First-principles data

B2GP-PLYP-D3(BJ)//ωB97X-D3(BJ) gives the gas-phase ion-pair formation e⁻ + Fe(allyl) → Fe⁺ + allyl⁻ + e⁻ (remark: not checked against measurements; a ground state's spin is unsure) a thermochemical threshold energy at 0 K of 8.45 eV.
ωB97M-V//ωB97X-D3(BJ) predicts that the gas-phase dissociative electron attachment e⁻ + RhCp(CO)(CNMe) → RhCp(CNMe)⁻ + CO (CNMe: methyl isocyanide) (remark: not checked against measurements) has a thermochemical threshold energy at 0 K of 1.14 eV.
B2GP-PLYP-D3(BJ)//ωB97X-D3(BJ) gives the gas-phase dissociative electron attachment e⁻ + PtCp(OH) → PtCp⁻ + OH (remark: not checked against measurements) a thermochemical threshold energy at 0 K of 2.28 eV.
ωB97M-V//ωB97X-D3(BJ) predicts that the gas-phase dissociative ionization e⁻ + CuCp(thf) → CuCp⁺ + THF + 2 e⁻ (thf: tetrahydrofuran) (remark: not checked against measurements) has a thermochemical threshold energy at 0 K of 8.56 eV.
r2SCAN-D4//ωB97X-D3(BJ) gives the gas-phase dissociative ionization e⁻ + AsH2(SMe) → AsH(SMe)⁺ + H + 2 e⁻ (remark: not checked against measurements) a thermochemical threshold energy at 0 K of 10.38 eV.
CCSD(T)//ωB97X-D3(BJ) predicts that the gas-phase ion-pair formation e⁻ + WO2F → WOF⁺ + O⁻ + e⁻ (remark: not checked against measurements; some of this molecule's thresholds have a large triples correction) has a thermochemical threshold energy at 0 K of 14.54 eV.
PBE0-D3(BJ)//ωB97X-D3(BJ) predicts that the gas-phase dissociative ionization e⁻ + HfCpBr2 → HfCpBr⁺ + Br + 2 e⁻ (remark: not checked against measurements) has a thermochemical threshold energy at 0 K of 11.00 eV.
ωB97M-V//ωB97X-D3(BJ) gives dissociative electron attachment to gas-phase AlCl2(NC4H8) yielding AlCl(NC4H8)⁻ + Cl (ligand: pyrrolidino) (remark: not checked against measurements) a thermochemical threshold energy at 0 K of 3.33 eV.
ωB97M-V//ωB97X-D3(BJ) predicts that the gas-phase dissociative ionization e⁻ + RuF3(OH) → RuF2(OH) + F⁺ + 2 e⁻ (remark: not checked against measurements; a ground state's spin is unsure) has a thermochemical threshold energy at 0 K of 20.74 eV.
r2SCAN-D4//ωB97X-D3(BJ) predicts that the gas-phase electron-impact dissociative ionization Sb(CF3)Cl2 + e⁻ → Cl⁺ + Sb(CF3)Cl + 2e⁻ (remark: not checked against measurements) has a thermochemical threshold energy at 0 K of 16.39 eV.
ωB97M-V//ωB97X-D3(BJ) gives the gas-phase dissociative ionization e⁻ + InMe(SiMe3) → InMe + SiMe3⁺ + 2 e⁻ (remark: not checked against measurements) a thermochemical threshold energy at 0 K of 7.18 eV.
r2SCAN-D4//ωB97X-D3(BJ) gives the gas-phase electron-impact dissociative ionization MoO2FCl + e⁻ → F⁺ + MoO2Cl + 2e⁻ (remark: not checked against measurements) a thermochemical threshold energy at 0 K of 23.26 eV.
ωB97M-V//ωB97X-D3(BJ) gives the gas-phase dissociative ionization e⁻ + GeOI → GeO + I⁺ + 2 e⁻ (remark: not checked against measurements) a thermochemical threshold energy at 0 K of 10.53 eV.
CCSD(T)//ωB97X-D3(BJ) gives the gas-phase electron-impact dissociative ionization CoF2 + e⁻ → F⁺ + CoF + 2e⁻ (remark: not checked against measurements; a ground state's spin is unsure) a thermochemical threshold energy at 0 K of 22.86 eV.
PBE0-D3(BJ)//ωB97X-D3(BJ) gives the gas-phase dissociative electron attachment e⁻ + NH2OH → NH2⁻ + OH (parent molecule: hydroxylamine) (remark: not checked against measurements) a thermochemical threshold energy at 0 K of 2.05 eV.
B2GP-PLYP-D3(BJ)//ωB97X-D3(BJ) gives the gas-phase dissociative electron attachment e⁻ + GaF3(py) → GaF2(py)⁻ (as loosely held pieces) + F (py: pyridine) (remark: not checked against measurements) a thermochemical threshold energy at 0 K of 3.55 eV.